DFT results

A Ga atom (bonded to 4 O; 2.41 Å from the defect) at interstitial H (charge -1; as a hydroxyl; nearest metals Ga at 2.3 Å, In at 2.4 Å, Ga at 2.4 Å, Ga at 2.6 Å and In at 3.0 Å) in InGaZnO4 (amorphous) was studied in DFT-r2SCAN (remark: not checked against measurements; a learned potential made the glass; metals trap two of the electrons, and in HSE06 such forms are almost never as stable as charge +1; includes a lasting rearrangement of the glass; without the cell's charged background, about 0.2 eV higher per unit of positive charge; with the core hole its sign may differ), where its initial-state Ga 1s core-level shift (CLS) from the mean Ga binding energy in the defect-free film equals 0.36 eV and its ΔEB(Ga 1s, initial state) with respect to the same site in the defect-free cell equals 0.29 eV. Within DFT-r2SCAN, a Ga atom (neighbours O at 1.85, 1.91, 1.93 and 2.06 Å; H at 1.63 Å; nearest metal Ga at 2.92 Å; 1.63 Å from the defect) at an O vacancy holding two H (charge +2; as one H on metal and a hydroxyl; the missing O was bonded to 3 Ga; nearest metals Ga at 1.8 Å, Ga at 1.9 Å, Ga at 2.2 Å, Ga at 2.8 Å and Ga at 2.9 Å) in Ga2O3 (amorphous) (remark: not checked against measurements; a learned potential made the glass; without the cell's charged background, about 0.2 eV higher per unit of positive charge; with the core hole its sign may differ) is found to have an initial-state Ga 1s core-level shift (CLS) from the mean Ga binding energy in the defect-free film of 0.47 eV and a ΔEB(Ga 1s, initial state) with respect to the same site in the defect-free cell of 0.48 eV. Within DFT-r2SCAN, a Ga atom (bonded to 4 O; to 5 O without the defect; 3.97 Å from the defect) at an O vacancy holding one H (charge +1; as H on metal; the missing O was bonded to 1 In, 2 Ga and 1 Zn; nearest metals Ga at 1.8 Å, Ga at 2.1 Å, In at 2.2 Å, Zn at 2.4 Å and Zn at 3.6 Å) in amorphous In-Ga-Zn-O (In:Ga:Zn = 1:2:1) (remark: not checked against measurements; a learned potential made the glass; without the cell's charged background, about 0.2 eV higher per unit of positive charge; with the core hole its sign may differ) is found to have an initial-state Ga 1s core-level shift (CLS) from the mean Ga binding energy in the defect-free film of 0.52 eV and a ΔEB(Ga 1s, initial state) with respect to the same site in the defect-free cell of 0.56 eV.